First-principles data

| crystal | space group | system | functional | remark | result |
|---|---|---|---|---|---|
| monoclinic HfO2 | P21/c | C on O's site next to Sn on Hf's site | r²SCAN | - | E_bind (C(O)^{+4} + Sn(Hf)^{0} -> (C(O)-Sn(Hf))^{+4}, positive if bound) 0.47 eV; E_bind (C(O)^{+2} + Sn(Hf)^{0} -> (C(O)-Sn(Hf))^{+2}, positive if bound) 0.86 eV; E_bind (C(O)^{-2} + Sn(Hf)^{0} -> (C(O)-Sn(Hf))^{-2}, positive if bound) 0.87 eV |
| monoclinic ZrO2 | - | complex of a F interstitial defect and a Ge substitutional on Zr (F(i)–Ge(Zr)) | HSE06 | Ge_Zr–F_i(+2) can rearrange into a lower defect; Ge_Zr–F_i can rearrange into a lower defect; the host may rearrange around Ge_Zr–F_i(+2); F_i(+1) can rearrange into a lower defect; F_i can rearrange into a lower defect | E_bind (Ge(Zr)^{+1} + F(i)^{+1} -> (Ge(Zr)-F(i))^{+2}, positive if bound) 0.14 eV |